First-principles data

- beta-Si3N4, interstitial carbon atom, net spin 0 μB at charge +2 and 1 μB at charge +1: HSE06 hybrid DFT (remark: such values missed their lab check) emission width at 0 K (electron capture at charge +2) 0.40 eV
- monoclinic ZrO2 [P21/c], Os on Zr's site, net spin 1 μB at charge -3 and 0 μB at charge -4, in a metastable form at charge -3: DD-r2SCAN (remark: one charge is never the lowest (negative U); the host also self-traps holes; such values missed their lab check) emission width at 0 K (hole capture at charge -4) 0.52 eV
- bixbyite In2O3 [Ia-3], copper on the indium site, on the In site with 6 O neighbours at a mean 2.18 Å, net spin 2 μB at charge 0 and 1 μB at charge -1, in a metastable form at charge -1: HISS (remark: the host also self-traps holes; such values missed their lab check) emission width at 0 K (hole capture at charge -1) 0.45 eV
- alpha-Al2O3 [R-3c], oxygen self-interstitial, net spin 1 μB at charge -1 and 0 μB at charge -2: HSE06 hybrid DFT (remark: one charge is never the lowest (negative U); such values missed their lab check) emission width at 0 K (electron capture at charge -1) 0.88 eV, emission width at 0 K (hole capture at charge -2) 0.74 eV
- monoclinic HfO2 [P21/c], interstitial Au, net spin 0 μB at charge +3 and 1 μB at charge +2: HISS (remark: one charge is never the lowest (negative U); the host also self-traps holes; such values missed their lab check) emission width at 0 K (hole capture at charge +2) 0.61 eV
- β-Ga2O3 [C2/m], interstitial carbon atom, net spin 0 μB at charge +2 and 1 μB at charge +1: HSE06 hybrid DFT (remark: one charge is never the lowest (negative U); the host also self-traps holes; such values missed their lab check) emission width at 0 K (hole capture at charge +1) 0.63 eV
- low quartz (SiO2), interstitial iridium atom, net spin 0 μB at charge -1 and 1 μB at charge -2, in a metastable form at charge -1: HISS (remark: such values missed their lab check) emission width at 0 K (hole capture at charge -2) 0.57 eV
- hexagonal GaN, defect pair of tin on the gallium site and the gallium vacancy, net spin 3 μB at charge +1 and 2 μB at charge 0: HISS (remark: the spin is unsure; such values missed their lab check) emission width at 0 K (electron capture at charge +1) 0.43 eV, emission width at 0 K (hole capture at charge 0) 0.43 eV
- c-Si, interstitial magnesium atom, net spin 0 μB at charge +2 and 1 μB at charge +1: HISS (remark: depends on the cell's size; such values missed their lab check) emission width at 0 K (electron capture at charge +2) 0.03 eV, emission width at 0 K (hole capture at charge +1) 0.03 eV
- diamond-cubic Ge, substitutional silver dopant, net spin 1 μB at charge 0 and 2 μB at charge -1: DD-r2SCAN (remark: the spin is unsure; such values missed their lab check) emission width at 0 K (electron capture at charge 0) 0.05 eV, emission width at 0 K (hole capture at charge -1) 0.04 eV
- 4H-SiC, palladium on the silicon site, on the hexagonal site of Si, net spin 2 μB at charge 0 and 3 μB at charge -1: HSE06 hybrid DFT (remark: such values missed their lab check) emission width at 0 K (electron capture at charge 0) 0.36 eV, emission width at 0 K (hole capture at charge -1) 0.34 eV
- zinc-blende SiGe [F-43m], interstitial zinc atom, an ordered alloy, net spin 1 μB at charge +1 and 0 μB at charge 0: HSE06 hybrid DFT (remark: such values missed their lab check) emission width at 0 K (electron capture at charge +1) 0.05 eV, emission width at 0 K (hole capture at charge 0) 0.05 eV
- wurtzite AlN [P6_3mc], defect pair of yttrium on the aluminum site and the aluminum vacancy, net spin 1 μB at charge -2 and 0 μB at charge -3, in a metastable form at charge -3: HISS (remark: such values missed their lab check) emission width at 0 K (electron capture at charge -2) 0.52 eV
- zinc-blende InP [F-43m], phosphorus vacancy, net spin 1 μB at charge 0 and 0 μB at charge -1: DD-r2SCAN (remark: one charge is never the lowest (negative U); such values missed their lab check) emission width at 0 K (hole capture at charge -1) 0.15 eV
- zinc-blende GaP, ruthenium on the gallium site, net spin 1 μB at charge 0 and 2 μB at charge -1: DD-r2SCAN (remark: the spin is unsure; such values missed their lab check) emission width at 0 K (electron capture at charge 0) 0.15 eV, emission width at 0 K (hole capture at charge -1) 0.15 eV
- hexagonal La2O3 [P-3m1], Zr on La's site, net spin 1 μB at charge 0 and 0 μB at charge -1: r2SCAN meta-GGA (remark: the host also self-traps holes; such values missed their lab check) emission width at 0 K (hole capture at charge -1) 0.42 eV